First-principles data

Q: What does binary-encounter-Bethe (BEB) theory on G0W0 levels//ωB97X-D3(BJ) give for gaseous NbO(OMe) (name: methoxooxoniobium) (remark: not checked against measurements)?
A: The σ<sub>ion</sub> (total, electron impact, 8 eV) is 0.156 Å², the σ<sub>ion</sub> (total, electron impact, 10 eV) is 0.686 Å², the σ<sub>ion</sub> (total, electron impact, 12 eV) is 1.31 Å², the σ<sub>ion</sub> (total, electron impact, 15 eV) is 2.84 Å², the σ<sub>ion</sub> (total, electron impact, 20 eV) is 5.37 Å² and the σ<sub>ion</sub> (total, electron impact, 30 eV) is 8.70 Å².

Task: estimate the rev-vdW-DF2 result for the band of the C-C stretch of CH3 bonded to C (mixed with the C-C stretch of CH2 bonded to C and Si; one mode per cell) at the reacting site after the step O-H* + Si(nPr)Cl3 → O-Si(nPr)Cl2* + HCl on hydroxyl-covered (0001) face of alpha-Al<sub>2</sub>O<sub>3</sub> with 15.3 bridged OH groups/nm² (slab model with a cell area of 1.4 nm²) (remark: the product may have lower forms).
Answer: average length of the bonds undergoing the stretching vibration 1.530 Å

Q: What does r2SCAN+rVV10 on rev-vdW-DF2 geometries give for an ordered monolayer of the thiol C10H5F17S (R-SH → RS* + ½ H2, R = 1H,1H,2H,2H-perfluorodecyl) on clean NiAl(110) (3.46 molecules per square nanometre, with 2 in the computational cell) (remark: this kind of calculation missed its lab check; such changes were mostly too negative)?
A: The work function change upon coating is -0.07 eV.

Task: estimate the r2SCAN+rVV10 result for a free-standing Hf<sub>0.5</sub>Zr<sub>0.5</sub>O<sub>2</sub> slab (parent phase: antipolar orthorhombic Pbca, orientation: (100), cation layers: 6) (Miller indices referred to a 10.0 × 5.2 × 5.1 Å cell, alternating Hf and Zr planes, 1 NH<sub>3</sub> adsorbed per 27 Å² cell on each surface) (remark: not checked against measurements; sensitive to the arrangement of H; the k-mesh can miss a band edge).
Answer: electron affinity from the bulk CBM, averaged over both surfaces 1.30 eV